Computed values

| compound | case | functional | remark | result |
|---|---|---|---|---|
| amorphous SiO2 with 4.1 OH per nm² | reaction [C2F3O2]* + Ru(tmm)(CO)3 → [C2F3O2]Ru(tmm)(CO)2* + CO (Ru(tmm)(CO)3 = tricarbonyl(trimethylenemethane)ruthenium) at a full inhibitor layer of CF3COOH (bound by CF3COOH + OH* → C2O2F3* + H2O; 3.4 per nm²), less one molecule per cell,, 1.45 nm² cell, gas at 10 Pa | transition-state theory on rev-vdW-DF2//r²SCAN+rVV10 | not checked against measurements; an unconfirmed saddle; one patch of a glass that a learned potential made; the slab has a lower form; with estimated vibrations | Arrhenius activation energy of the reaction from the adsorbed state (250 °C) 1.79 eV; log10 of the rate constant of the reaction from the adsorbed state in s⁻¹ (250 °C) -5.3; log10 of the reverse rate constant in s⁻¹ (250 °C) 11.3; log10 of the reaction probability per collision (250 °C) -18.9 |
| bare W(110) surface | reaction MoCl5 → MoCl4* + Cl* at a full inhibitor layer of trimethoxy(phenyl)silane (bound by SiPh(OMe)3 → SiC9H13O3* + ½ H2; 1.3 per nm²), less one molecule per cell,, 10 Pa gas pressure, 1.48 nm² cell | transition-state theory on r²SCAN+rVV10 | not checked against measurements; an unconfirmed saddle; with estimated vibrations | Arrhenius activation energy of the reaction from the adsorbed state (400 °C) 0.20 eV; log10 of the prefactor of the reaction from the adsorbed state in s⁻¹ (400 °C) 13.2; log10 of the rate constant of the reaction from the adsorbed state in s⁻¹ (400 °C) 11.7; log10 of the forward rate per site in s⁻¹, ignoring the reverse reaction (400 °C) 4.1 |
| bare Ru(0001) surface | reaction Hf(MeCp)2Me(OMe) → C14H19HfO* + H* (by C-H scission; Hf(MeCp)2Me(OMe) = methoxo(methyl)bis(methylcyclopentadienyl)hafnium) at a full inhibitor layer of butylphosphonic acid (bound by BuPO3H2 → PC4H10O3* + ½ H2; 5.7 per nm²), less one molecule per cell,, 10 Pa gas pressure, 1.57 nm² cell | transition-state theory on rev-vdW-DF2//r²SCAN+rVV10 | not checked against measurements; a higher saddle may lie on the way; an unconfirmed saddle; the reference layer relaxed to a lower form; with estimated vibrations | Arrhenius activation energy of the reaction from the adsorbed state (250 °C) 3.09 eV; log10 of the rate constant of the reaction from the adsorbed state in s⁻¹ (250 °C) -19.2; log10 of the reaction probability per collision (250 °C) -32.1 |
| amorphous HfO2 with 6.7 OH/nm² | reaction O-H* + HfCp(NMe2)3 → O-Hf(C5H5)(NMe2)2* + HNMe2 (HfCp(NMe2)3 = (cyclopentadienyl)tris(dimethylamido)hafnium) at a full inhibitor layer of butanoic acid (bound by nPrCOOH + OH* → C4H7O2* + H2O; 5.0 per nm²), less one molecule per cell,, 10 Pa gas pressure, 1.19 nm² cell | transition-state theory on optB88-vdW//r²SCAN+rVV10 | not checked against measurements; a surface atom is drawn up, over an unknown barrier; an unconfirmed saddle; one patch of a glass that a learned potential made; with estimated vibrations | Arrhenius activation energy of the reaction from the adsorbed state (250 °C) 1.82 eV; log10 of the rate constant of the reaction from the adsorbed state in s⁻¹ (250 °C) -6.9; log10 of the reverse rate constant in s⁻¹ (250 °C) 7.8; log10 of the reaction probability per collision (250 °C) -15.0 |
| bare Cu(111) surface | reaction [I]* + HfCl4 → Cl* + [I]HfCl3 at a full inhibitor layer of iodoethane (bound by EtI → C2H5* + I*; 2.7 per nm²), 10 Pa gas pressure, 1.48 nm² cell | transition-state theory on optB88-vdW//r²SCAN+rVV10 | not checked against measurements; from a constrained structure, not a true saddle; the products lie above the transition state; the top may be a constrained point on the way into the layer; with estimated vibrations | Arrhenius activation energy of the reaction from the adsorbed state (250 °C) 0.22 eV; log10 of the rate constant of the reaction from the adsorbed state in s⁻¹ (250 °C) 10.3; log10 of the reaction probability per collision (250 °C) -8.6 |
| wurtzite CoO(0001) with 5.7 bridging OH per nm² (a model of cobalt's native oxide) | reaction C2H3O2* + H2 → AcOH + H* at a full inhibitor layer of acetic acid (bound by AcOH + OH* → C2H3O2* + H2O; 5.7 per nm²), 1.40 nm² cell, gas at 10 Pa | transition-state theory on HSE06-D3(BJ)//r²SCAN+rVV10 | r2SCAN+rVV10 missed its lab check on layers' densities and losses; a higher saddle may lie on the way; the saddle may be that of another motion; the top comes before the co-reactant splits | Arrhenius activation energy of the reaction from the adsorbed state (250 °C) 0.97 eV; log10 of the rate constant of the reaction from the adsorbed state in s⁻¹ (250 °C) 2.6; log10 of the reverse rate constant in s⁻¹ (250 °C) 10.4; log10 of the reaction probability per collision (250 °C) -17.3 |
| a-Si3N4 surface bearing 4.3 NH2 groups and 4.3 NH groups per nm² | reaction [C2F3O2]* + Mo(CO)6 → [C2F3O2]Mo(CO)5* + CO at a full inhibitor layer of CF3COOH (bound by CF3COOH + NH2* → C2O2F3* + NH3; 3.4 per nm²), less one molecule per cell,, 10 Pa gas pressure, 1.16 nm² cell | transition-state theory on r²SCAN+rVV10 | not checked against measurements; its edge-sharing tetrahedra may be unusually reactive; one patch of a glass that a learned potential made; the slab has a lower form; with estimated vibrations | Arrhenius activation energy of the reaction from the adsorbed state (250 °C) 1.46 eV; log10 of the prefactor of the reaction from the adsorbed state in s⁻¹ (250 °C) 12.9; log10 of the rate constant of the reaction from the adsorbed state in s⁻¹ (250 °C) -1.2; log10 of the reverse rate constant in s⁻¹ (250 °C) 8.2; Arrhenius activation energy of desorption of the gaseous product (250 °C) 0.15 eV; log10 of the prefactor of desorption of the gaseous product in s⁻¹ (250 °C) 14.4 |
| pristine TiN(100) | reaction WF6 → WF5* + F* at a full inhibitor layer of acetylacetone (enol) (bound by Hacac → C5H7O2* + ½ H2; 3.4 per nm²), less one molecule per cell,, 10 Pa gas pressure, 1.78 nm² cell | transition-state theory on r²SCAN+rVV10 | not checked against measurements; from a constrained structure, not a true saddle; its electronic state is in doubt; the adsorbed precursor is ionized, so this holds only at about one per cell; the rate leaves out the wait in a deeper state, so may be far too fast; the top may be a constrained point on the way into the layer; with estimated vibrations | Arrhenius activation energy of the reaction from the adsorbed state (400 °C) 0.30 eV; log10 of the prefactor of the reaction from the adsorbed state in s⁻¹ (400 °C) 12.2; log10 of the rate constant of the reaction from the adsorbed state in s⁻¹ (400 °C) 9.9 |
| bare Mo(110) surface | reaction PhCOOH → C7H5O2* + H* (by O-H scission; PhCOOH = benzoic acid), 10 Pa gas pressure, 1.12 nm² cell | transition-state theory on optB88-vdW//r²SCAN+rVV10 | r2SCAN+rVV10 missed its lab check on sticking probabilities | Arrhenius activation energy of the reaction from the adsorbed state (250 °C) 0.48 eV; log10 of the rate constant of the reaction from the adsorbed state in s⁻¹ (250 °C) 8.3; log10 of the reverse rate constant in s⁻¹ (250 °C) -1.1; log10 of the reaction probability per collision (250 °C) 0.0 |
| amorphous Al2O3 with 7.2 OH/nm² | reaction O-H* + MoO2Cl2 → O-MoO2Cl* + HCl at a full inhibitor layer of butyl(dimethylamino)dimethylsilane (bound by SiMe2(nBu)(NMe2) + H* → SiC6H15* + C2H7N; 2.7 per nm²), less one molecule per cell,, 10 Pa gas pressure, 1.11 nm² cell | transition-state theory on ωB97M-V//r²SCAN+rVV10 | not checked against measurements; one patch of a glass that a learned potential made; the reference layer relaxed to a lower form; the slab has a lower form; with estimated vibrations | Arrhenius activation energy of the reaction from the adsorbed state (400 °C) 0.91 eV; log10 of the rate constant of the reaction from the adsorbed state in s⁻¹ (400 °C) 6.4; log10 of the reverse rate constant in s⁻¹ (400 °C) 9.1; log10 of the reaction probability per collision (400 °C) -4.0 |
| model native oxide of Cu: Cu2O(100), bridging OH coverage 5.6 per nm² | reaction O-H* + Hf(NMe2)4 → O-Hf(NMe2)3* + HNMe2 (Hf(NMe2)4 = tetrakis(dimethylamido)hafnium) at a full inhibitor layer of bis(dimethylamino)dimethylsilane (bound by SiMe2(NMe2)2 + H* → SiC4H12N* + C2H7N; 1.4 per nm²), 10 Pa gas pressure, 1.43 nm² cell | transition-state theory on HSE06-D3(BJ)//r²SCAN+rVV10 | not checked against measurements; an unconfirmed saddle; with estimated vibrations | Arrhenius activation energy of the reaction from the adsorbed state (250 °C) 0.57 eV; log10 of the rate constant of the reaction from the adsorbed state in s⁻¹ (250 °C) 4.4; log10 of the reverse rate constant in s⁻¹ (250 °C) 2.6; log10 of the reaction probability per collision (250 °C) -6.1 |
| amorphous Ta2O5 with 4.7 OH/nm² | reaction O-H* + Ru(tmm)(CO)3 → O-Ru(CO)3(tmm·H)* (Ru(tmm)(CO)3 = tricarbonyl(trimethylenemethane)ruthenium) at a full inhibitor layer of trimethoxy(propyl)silane (bound by Si(nPr)(OMe)3 + H* → SiC5H13O2* + CH4O; 1.6 per nm²), 10 Pa gas pressure, 1.27 nm² cell | transition-state theory on r²SCAN+rVV10 | not checked against measurements; a higher saddle may lie on the way; an unconfirmed saddle; one patch of a glass that a learned potential made; the slab has a lower form; with estimated vibrations | Arrhenius activation energy of the reaction from the adsorbed state (250 °C) 1.42 eV; log10 of the prefactor of the reaction from the adsorbed state in s⁻¹ (250 °C) 13.3; log10 of the rate constant of the reaction from the adsorbed state in s⁻¹ (250 °C) -0.4; log10 of the reverse rate constant in s⁻¹ (250 °C) 0.7; log10 of the forward rate per site in s⁻¹, ignoring the reverse reaction (250 °C) -8.1 |
| 2×1-reconstructed Si(100) with both atoms of each dimer terminated by one Cl apiece | reaction Cl* + PH3 → PH2* + HCl, 10 Pa gas pressure, 1.18 nm² cell | transition-state theory on ωB97M-V//r²SCAN+rVV10 | r2SCAN+rVV10 missed its lab check on sticking probabilities | Arrhenius activation energy of the reaction from the adsorbed state (250 °C) 1.05 eV; log10 of the rate constant of the reaction from the adsorbed state in s⁻¹ (250 °C) -0.1; log10 of the reverse rate constant in s⁻¹ (250 °C) 10.5; log10 of the reaction probability per collision (250 °C) -12.9 |
| hydroxylated m-ZrO2(-111) surface (4.5 bridging OH/nm²) | reaction O-H* + Hf(NMe2)4 → O-Hf(NMe2)3* + HNMe2 (Hf(NMe2)4 = tetrakis(dimethylamido)hafnium) at a full inhibitor layer of (dimethylamino)trimethylsilane (bound by SiMe3(NMe2) + H* → SiC3H9* + C2H7N; 3.0 per nm²), less one molecule per cell,, 10 Pa gas pressure, 1.33 nm² cell | transition-state theory on rev-vdW-DF2//r²SCAN+rVV10 | not checked against measurements; with estimated vibrations | Arrhenius activation energy of the reaction from the adsorbed state (250 °C) 0.43 eV; log10 of the rate constant of the reaction from the adsorbed state in s⁻¹ (250 °C) 9.0; log10 of the reverse rate constant in s⁻¹ (250 °C) 9.2; log10 of the reaction probability per collision (250 °C) -10.2 |